DFT results

When GeYZn<sub>2</sub> (P4/mmm, #123) ((001) in-plane biaxial strain of +1.6%) is calculated with MN12-SX, the calculated band gap is 0.00 eV.
We ran PBEsol on HSE06 bands + SOC on AlIrMgZr (F-43m, #216) and found that its electron mobility at 300 K (mean over directions) is 28.99 cm²/(V s) and its hole mobility at 300 K (mean over directions) is 76.27 cm²/(V s).
We ran PET-MAD-S 1.6 (machine-learned potential) on Zr3NbV4Ge4 (I4mm) and found that its lowest optical phonon at the zone centre (negative if imaginary) is 99.65 cm⁻¹.
We ran SG4 on IrW (P4/mmm, #123) and found that its density of states within about 0.2 eV of the Fermi level is 0.437 states/eV per atom, its mean Fermi velocity is 7.867 10⁵ m/s, its Drude plasma energy (mean over directions) is 7.243 eV, its Drude plasma energy (in the basal plane) is 7.508 eV, its Drude plasma energy (along c) is 6.682 eV and its resistivity times mean free path, ρλ (mean over directions) is 8.182 10⁻¹⁶ Ω m².
We ran GGA-PBEsol on As<sub>2</sub>Ga<sub>5</sub>N<sub>3</sub> (R3m, #160) (lattice fixed to that of Ga<sub>5</sub>N<sub>3</sub>P<sub>2</sub>) and found that its lowest optical phonon at the zone centre (negative if imaginary) is 34.64 cm⁻¹.
We ran GGA-PBEsol on Ag<sub>2</sub>AuNb (I4/mmm, #139) (remark: without LO-TO splitting) and found that its highest zone-center phonon frequency is 203 cm⁻¹.
When Ir<sub>2</sub>O<sub>6</sub>Sr (P-31m, #162) is calculated with r²SCAN (remark: doubtful), the volume is 13.9 Å³ per atom.
We ran DD-r²SCANH on Li<sub>2</sub>Se<sub>4</sub>SnTh (P2/m, #10) ((001) in-plane biaxial strain of -2%) and found that its calculated smallest direct gap is 1.628 eV.
We ran r²SCAN on Cs<sub>2</sub>GeHgSe<sub>4</sub> (I-42m, #121) (-2.4% uniaxial strain parallel to [110]) and found that its volume is 33.0 Å³ per atom.
We ran GGA-PBEsol on CuHfMo (P4/nmm, #129) and found that its lattice constant a is 3.214 Å, its lattice constant c is 9.169 Å, its density is 11.85 g/cm³ and its mean distance to the nearest neighbour is 2.673 Å.
When N<sub>2</sub>Zr<sub>3</sub> (R-3m, #166) is calculated with r²SCAN, the density is 6.882 g/cm³, the mean distance to the nearest neighbour is 2.297 Å, the lattice constant a is 3.264 Å, the lattice constant c is 23.66 Å and the mean distance from the Zr site to its first shell of neighbours is 2.298 Å.
We ran DFT-LDA on In<sub>4</sub>LaY (F-43m, #216) and found that its formation energy is -0.50 eV per atom.